monoclinic Na$_2$Ca$_3$PaS$_6$ (C2/m) was studied in HSE06, where its computed band gap equals 2.2 eV.
orthorhombic SrGa$_3$CmO$_7$ (Cmm2) was studied in r2SCAN, where its average Bader charge of Sr equals 1.66 e, its average Bader charge of Ga equals 1.89 e, its average QTAIM charge on Cm equals 2.20 e and its average Bader charge of O equals -1.36 e.
Within HSE06, orthorhombic Ag$_3$SbSe$_4$ (Pmn2$_1$) is found to have a computed band gap of 0.9 eV.
Within r2SCAN, trigonal SrNdIO$_6$ (P$\bar{3}$1c) is found to have an enthalpy of formation of -2.0 eV atom⁻¹.